Simulation summary

Zr2MoSi2 (space group P4/mbm, #127) by r²SCAN+SOC → D(E) averaged from about 0.4 eV below to about 0.4 eV above EF 0.368 states/eV per atom
YScO2(10-10) surface (space group R-3m, #166), 10.2 Å film by DFT (PBEsol) → E_surf 1.17 J/m^2
La2CeSn3Bi6 (space group C2/m, #12) by DFT (PBEsol) → volume per atom 28.4 Å³/atom
tetraarsenic triselenide (space group R-3m, #166), Si_As (3-fold site), 1 in 28 by rVV10 → unit-cell parameter a 3.861 angstrom, lattice parameter c 38.98 angstrom, average bond length at the dopant site (3 nearest neighbors) 2.504 angstrom, relative change in mean atomic volume -0.287 %
YGa6 (space group P4/nbm, #125), Y_Ga^{0} (5-fold site), 28-atom cell, Ga-rich by SevenNet-l3i5 (machine-learned potential) → formation energy E_f 1.99 eV
Ni2Cu5Al (space group Pbam, #55) by WC → D(E) averaged from about 0.4 eV below to about 0.4 eV above EF 0.341 states/eV per atom
U2PN2 (space group P-3m1), (11-20) surface, 3.7 Å film by DFT-LDA → work function 3.20 eV
PbSnSSe (space group Cm, #8) by HSE06 hybrid DFT → volume per atom 27.6 Å³/atom